Task: estimate the PET-OMat-S (machine-learned potential) result for N8Pb3Si3 [Pm].
Answer: formation energy 0.12 eV per atom

Q: What does SevenNet-l3i5 (machine-learned potential) give for AuCuCl2 (gold copper chloride) [P4/mmm] (remark: doubtful: it relaxed to a cell whose proportions differ from the given one's by over 8%)?
A: The formation energy is -0.04 eV per atom.

Task: estimate the rSCAN result for intermetallic BaLu2Hf [P-6m2] (remark: doubtful: it includes the strain energy of another functional's geometry).
Answer: formation energy 0.29 eV per atom

Task: estimate the r2SCAN+rVV10 result for ordered AlSe0.75S0.25 [P3m1].
Answer: formation energy -0.87 eV per atom

Task: estimate the PBEsol result for intermetallic IrNi [Cmmm].
Answer: formation energy 0.24 eV per atom

Task: estimate the PBE+U result for CrF3LiO [P2_1].
Answer: formation energy -2.70 eV per atom

Q: What does PBEsol give for ordered In0.5Ga0.5N [Pna2_1]?
A: The formation energy is -0.31 eV per atom.

Task: estimate the PET-OMAD-S (machine-learned potential) result for ordered YSc1.5Al0.5N3 [Cm].
Answer: formation energy -1.75 eV per atom

Q: What does PET-OMAD-S (machine-learned potential) give for AlBAs2 [P-6m2] (remark: doubtful: it includes the strain energy of another functional's geometry)?
A: The formation energy is 0.69 eV per atom.

Q: What does PBE give for HfMoN2 (hafnium molybdenum nitride) [P-3m1]?
A: The formation energy is -0.88 eV per atom.

In the lab, CuS (hexagonal, P63/mmc) shows a formation enthalpy of -53 kJ/mol.
Q: What does r2SCAN give for copper(II) sulfide (CuS) [F-43m]?
A: The formation energy is -0.29 eV per atom.

Q: What does PBE give for CsTlSnF6 (cesium thallium tin fluoride) [P3m1]?
A: The formation energy is -2.51 eV per atom.

Q: What does MACE-MPA-0 (machine-learned potential) give for CLiNi3 [Pm-3m]?
A: The formation energy is -0.10 eV per atom.

Q: What does PBEsol give for Ta4Si3Ge [Pmmm] (remark: doubtful: it includes the strain energy of another functional's geometry)?
A: The formation energy is -0.25 eV per atom.

Q: What does PET-MAD-S 1.6 (machine-learned potential) give for ordered Mg0.4Cd0.4Hg0.2Te [R3m]?
A: The formation energy is -0.71 eV per atom.

Q: What does TPSS give for Zr4CN3 [Cmmm] (remark: doubtful: it includes the strain energy of another functional's geometry)?
A: The formation energy is -1.68 eV per atom.

Task: estimate the PBEsol result for LaAg3Si2 (lanthanum silver silicide) [P6/mmm].
Answer: formation energy -0.19 eV per atom

Q: What does SevenNet-l3i5 (machine-learned potential) give for La5ScO9 [P3m1]?
A: The formation energy is -3.38 eV per atom.

Q: What does PBE+U give for Ba3CrMnO6 (barium chromium manganese oxide) [R-3c]?
A: The formation energy is -2.64 eV per atom.

Q: What does PBE give for MnIr6Zn5C3 (manganese iridium zinc carbide) [Pmma]?
A: The formation energy is 0.17 eV per atom.

Task: estimate the PBEsol result for BaAl2ZrO6 (barium aluminum zirconium oxide) [R32].
Answer: formation energy -2.99 eV per atom

Q: What does SCAN give for VNbO4 [I-4m2] (remark: doubtful: it includes the strain energy of another functional's geometry)?
A: The formation energy is -2.84 eV per atom.

Q: What does vdW-DF-C09 give for Pb2TiSnO6 (lead titanium tin oxide) [P4mm]?
A: The formation energy is -2.08 eV per atom.

Q: What does SevenNet-0 (machine-learned potential) give for Ca6SnPbO2 (calcium tin lead oxide) [Fm-3m]?
A: The formation energy is -1.62 eV per atom.

Task: estimate the PBE result for intermetallic LaLi6Sc [R-3m] (remark: doubtful: it includes the strain energy of another functional's geometry).
Answer: formation energy 0.22 eV per atom

Task: estimate the PBE result for KLaTi2O6 [P4/mmm].
Answer: formation energy -3.04 eV per atom

Q: What does LDA give for NaSbSTe [Pmm2] (remark: doubtful: it includes the strain energy of another functional's geometry)?
A: The formation energy is -0.50 eV per atom.

Q: What does r2SCAN+rVV10 give for As2B3GaN2 [P3m1] (remark: doubtful: it includes the strain energy of another functional's geometry)?
A: The formation energy is 0.40 eV per atom.

Q: What does PET-OMat-S+D3(BJ) (machine-learned potential) give for ordered HgS0.5Se0.5 [Pmc2_1]?
A: The formation energy is -0.17 eV per atom.

Task: estimate the optB88-vdW result for ordered In0.5Ga0.5As0.5Sb0.5 [Pmm2] (remark: doubtful: it includes the strain energy of another functional's geometry).
Answer: formation energy -0.14 eV per atom

Q: What does r2SCAN give for Ga2InSbAs2 [P3m1]?
A: The formation energy is -0.27 eV per atom.

Task: estimate the PBE result for InB5P6 [Amm2] (remark: doubtful: it includes the strain energy of another functional's geometry).
Answer: formation energy 0.28 eV per atom